InGaZnO4 (amorphous, low density, 5.24 g/cm³), O atom (bonded to 2 In, 1 Ga and 1 Zn; 2.90 Å from the defect) at an O vacancy holding two H (charge 0; as two H on metals; the missing O was bonded to 2 Ga and 2 Zn; nearest metals Ga at 1.8 Å, Zn at 2.1 Å, Ga at 2.7 Å, Zn at 2.7 Å and Zn at 3.6 Å) | LAK on r²SCAN geometries (remark: such values missed their lab check; a learned potential made the glass; includes a lasting rearrangement of the glass) | oxygen-17 quadrupolar coupling C_Q -2.22 MHz
Si (space group Fd-3m), interstitial Zn at the 90° Shockley partial, Burgers vector 1/6⟨112⟩, line along ⟨110⟩, glide plane (111), core structure: glide set, with the double-period reconstruction, one defect per 15.4 Å of line | HSE06 on r²SCAN geometries (remark: the same calculation in r2SCAN missed its lab check) | defect–dislocation binding energy at midgap EF, q = 0 at the core and q = +1 in the bulk, positive for attraction 1.12 eV | dislocation binding energy of the defect with charge +1, positive if attractive 0.84 eV | dislocation binding energy of the defect with charge 0, positive if attractive 1.29 eV
(101) face of alpha-cristobalite SiO2 carrying 4.9 hydroxyls per square nanometre as single silanols, surface O atom (bonded to Si, and to Ta of the adsorbate; 0.3 Å below the adsorbate-free surface's top heavy atom) beside the adsorbed product of the step Ta-O-H* + Hf(NMe2)4 → Ta-O-Hf(NMe2)3* + HNMe2 (earlier: TaCl5 binds at O-H and loses Cl as HCl, then H2O replaces the grafted group's Cl with OH, releasing HCl (four times)), surface coverage 0.61 nm⁻² | r²SCAN ΔSCF on r²SCAN+rVV10 geometries (remark: its lab check passed, but had no case like this; the product may have lower forms) | EB(O 1s) (adsorbate-free surface E_vac = 0, calibrated to one experimental line) 536.68 eV | O 1s core-level shift with respect to the substrate line -1.29 eV | O 1s CLS in the initial-state approximation, relative to the substrate peak -0.58 eV | ΔBE_final(O 1s) vs. substrate peak -0.71 eV
otherwise H-covered Ge(001)-2×1, reaction C2H2(g) → C2H2* (addition to dangling bonds; one C atom bonds to each site) at the two atoms of one dimer (bare Ge and bare Ge), 2.56 nm² cell | HSE06-D3(BJ)//r²SCAN+rVV10 with a ωB97M-V cluster correction (remark: not checked against measurements) | ΔE_ads before reaction (negative if bound) -0.55 eV | overall reaction energy, from the separated reactants to the product -2.06 eV
a-HfO2 (6.7 OH/nm²), isopropanol adsorbed, 1.19 nm² surface unit cell, gas-phase pressure of 10 Pa | transition-state theory on HSE06-D3(BJ)//r²SCAN+rVV10 (remark: not checked against measurements; one patch of a glass that a learned potential made) | log10 of the equilibrium site occupancy (fraction of sites) by the intact molecule at 250 °C, neglecting reactions -1.8
bare Ru(0001), reaction Ru(C6H6)(chd) → C12H13Ru* + H* (by C-H scission; Ru(C6H6)(chd) = (benzene)(1,3-cyclohexadiene)ruthenium) at a full inhibitor layer of acetic acid (bound by AcOH → C2H3O2* + ½ H2; 7.6 per nm²), 1.57 nm² cell, gas at 10 Pa | transition-state theory on optB88-vdW//r²SCAN+rVV10 (remark: not checked against measurements; from a constrained structure, not a true saddle; the final products' energy is unknown; the inhibitors move aside, over an unknown barrier; with estimated vibrations) | log10 of net reaction events per site per second at 150 °C, disregarding competing reactions -72.2 | log10 of net reaction events per site per second at 250 °C, disregarding competing reactions -58.7 | log10 of net reaction events per site per second at 350 °C, disregarding competing reactions -49.4
Mo-for-Ti substitution in amorphous Ti47N33O20, averaged over sites | r2SCAN (remark: not checked against measurements; a learned potential made the glass; the electronic state varies in some hops; sites were chosen for an easy hop of the host's atom) | vacancy exchange barrier with a neighboring Ti vacancy 1.50 eV | ΔQ relative to Ti self-diffusion (ΔEm − Eb, vacancy mechanism, Eb > 0 for attraction) 0.75 eV
individual W atom on the (110) surface of Mo, no reaction with the surface | PBEsol (remark: the same calculation in r2SCAN+rVV10 missed its lab check) | E_bind vs. free atom (> 0 if bound) 7.34 eV